First-principles data

| formula | case | theory | remark | result |
|---|---|---|---|---|
| elementary step AlH(CH3)Cl* + * → Al(CH3)Cl* + H* on Ni2Al3(10-11) with Al termination | - | harmonic transition-state theory on optB88-vdW//rev-vdW-DF2 | the same calculation in rev-vdW-DF2 missed its lab check on barriers | log10 of the forward rate constant in s⁻¹ (200 °C) 8.6; log10 of the forward rate constant in s⁻¹ (300 °C) 9.4; log10 of the forward rate constant in s⁻¹ (400 °C) 9.9; log10 of the backward rate constant in s⁻¹ (300 °C, per site at unit coverages) 10.9; log10 of the reaction probability per collision from the gas (300 °C) 0.0 |
| reaction chd* → cyclo[CH2CHCHCHCHCH]* + H* on Ru(0001) precovered with 1.3 PhEt per nm² | 1.59 nm² cell, PhEt: ethylbenzene, chd: 1,3-cyclohexadiene | harmonic transition-state theory on rev-vdW-DF2 | this method missed its lab check on clean surfaces' barriers; may be too fast, as any rise to the separated fragments isn't counted | log10 of the forward rate constant in s⁻¹ (200 °C) 13.0; log10 of the forward rate constant in s⁻¹ (300 °C) 13.1; log10 of the forward rate constant in s⁻¹ (400 °C) 13.1 |
| reaction Rh(hfac)(CO)2* → Rh(CO)2* + hfac* on Rh(111) precovered with 4.5 C2H5 per nm² | 1.57 nm² cell, hfac: hexafluoroacetylacetonate | harmonic transition-state theory on rev-vdW-DF2 | this method missed its lab check on clean surfaces' barriers; may be too fast, as any rise to the separated fragments isn't counted | log10 of the forward rate constant in s⁻¹ (200 °C) -8.6; log10 of the forward rate constant in s⁻¹ (300 °C) -5.1; log10 of the forward rate constant in s⁻¹ (400 °C) -2.6; log10 of the reaction probability per collision from the gas (300 °C, if the layer doesn't block it) -4.4 |
| reaction H2* → 2 H* on Si-terminated PtSi(011) (axes b < a < c) precovered with 6.3 Cl per nm² | slab cell with a surface area of 1.58 nm² | harmonic transition-state theory on r²SCAN+rVV10//rev-vdW-DF2 | the same calculation in rev-vdW-DF2 missed its lab check on clean surfaces' barriers; the surface itself rearranges | log10 of the forward rate constant in s⁻¹ (200 °C) 3.8; log10 of the forward rate constant in s⁻¹ (300 °C) 4.7; log10 of the forward rate constant in s⁻¹ (400 °C) 5.3; log10 of the backward rate constant in s⁻¹ (300 °C, per site at unit coverages) 7.1; log10 of the reaction probability per collision from the gas (300 °C, if the layer doesn't block it) -6.6 |